DFT results

Formula, Symmetry, Case, Method, Remark, Average outward displacement of the defect's nearest neighbors [angstrom], Maximum displacement of a host atom from its unrelaxed position [angstrom]
Mg3NbCo8, "P3m1, #156", "neutral Nb-on-Co antisite (site 4 of 4), supercell of 36 atoms", r2SCAN meta-GGA, -, 0.070, 0.111
Sr2PtPd3Ga4, P-4m2, "neutral Pt-on-Ga antisite (site 1 of 3), 30-atom cell", r2SCAN meta-GGA, -, 0.129, 0.182
SrAuAs, P63/mmc, "neutral Sr vacancy, 24-atom cell", r2SCAN meta-GGA, -, -0.019, 0.057
NbW3S2Se6, "Imm2, #44", "neutral missing Se atom (site 3 of 3), supercell of 24 atoms", r²SCAN+rVV10, -, -0.068, 0.102
FeAlO4, "I4_1md, #109", "neutral missing Al atom, supercell of 36 atoms", r2SCAN meta-GGA, not the ground state, 0.073, 0.125
Sc6ZrS8, "Fm-3m, #225", "neutral missing Sc atom, supercell of 30 atoms", r2SCAN meta-GGA, -, 0.015, 0.046
TaW5Mo2, Pbam, "neutral W-on-Mo antisite, 32-atom cell", r2SCAN meta-GGA, -, 0.003, 0.006
Zr5RuSb3, P63/mcm, "neutral Ru-on-Zr antisite (7-fold site), 36-atom cell", r2SCAN meta-GGA, -, -0.224, 0.683